SevenNet-l3i5 (machine-learned potential) predicts that Al1 In1 Mg1 O4 in R3m (-1.2% [0001] uniaxial strain) has an energy relative to the unstrained structure of 0.977 meV/atom and a uniaxial normal stress (compression negative) of -2.241 GPa.
DFT (PBEsol) gives PbSi3Ge4 in P3m1 a lattice parameter a of 4.011 Å, a unit-cell edge length c of 26.88 Å, a ρ of 5.160 g/cm³, an average nearest-neighbour interatomic distance of 2.436 Å, a distance from germanium to the closest atom in its first coordination shell of 2.392 Å and a maximum distance from Ge to its first-shell neighbors of 2.727 Å.
PET-OMAD-S (machine-learned potential) gives Cd4 S1 Se2 Te1 in P3m1 (under biaxial strain of +2% in the (0001) plane) a wavenumber of the lowest-lying optical phonon at the Brillouin zone centre (negative if imaginary) of 26.09 cm^-1.
vdW-DF-cx gives B4N3Sb in Amm2 (remark: doubtful: it includes the strain energy of another functional's geometry) a formation energy per atom of -0.07 eV/atom.
DFT (PBEsol) predicts that InGa4As2Sb3 in I-4m2 (+2.4% biaxial strain in the (001) plane) has a strain component in the direction normal to (001) of -2.437 %.
WC predicts that Al2 Bi1 La1 O6 in I-42m (remark: doubtful) has a hole effective mass (harmonic mean over directions) of 1.242 m0.
DFT (PBEsol) gives Fe6 Mn1 Pd1 Pt2 in P4mm (+0.5% [001] uniaxial strain) a ⟨ε⊥⟩ of -0.208 %.
DFT (PBE) gives Al2 Co1 Ir1 in P4/mmm a ρ of 9.963 g/cm³, an average nearest-neighbour interatomic distance of 2.522 Å, a lattice parameter a of 2.950 Å, a unit-cell edge length c of 5.843 Å and a ⟨dNN⟩ (Ir site, 8-fold coordination) of 2.598 Å.